Computed values

## KPtBi (No. 11)
r2SCAN meta-GGA results
shear modulus: 12 GPa
Young's modulus E: 32 GPa

## LaFe6Pd2TlSb24 (P2)
DFT (PBEsol) results
shear modulus: 61 GPa
Young's modulus E: 151 GPa

## NaC3 (P-3m1)
r2SCAN+rVV10 results
shear modulus: 55 GPa
Young's modulus E: 132 GPa

## orthorhombic Co2Si
r2SCAN meta-GGA results
shear modulus: 117 GPa
Young's modulus E: 302 GPa
lab value: Young's modulus 150 GPa

## ReOs3Si4 (No. 146)
r2SCAN meta-GGA results
shear modulus: 81 GPa
Young's modulus E: 217 GPa

## Mg3Cd5Se16 (No. 148)
r2SCAN+rVV10 results
shear modulus: 27 GPa
Young's modulus E: 70 GPa

## LiUF6 (R-3)
r2SCAN+U results
shear modulus: 18 GPa
Young's modulus E: 38 GPa

## Ti3W (No. 11)
r2SCAN meta-GGA results
shear modulus: 48 GPa
Young's modulus E: 128 GPa

## Nd7Ru8O24 (No. 6)
r2SCAN meta-GGA results
shear modulus: 58 GPa
Young's modulus E: 159 GPa

## Sc2PoS2 (Immm)
r2SCAN+rVV10 results
shear modulus: 32 GPa
Young's modulus E: 81 GPa

## V4Mo2Si5 (No. 72)
r2SCAN meta-GGA results
shear modulus: 131 GPa
Young's modulus E: 328 GPa

## DyCu2BS4 (P3121)
r2SCAN meta-GGA results
shear modulus: 42 GPa
Young's modulus E: 110 GPa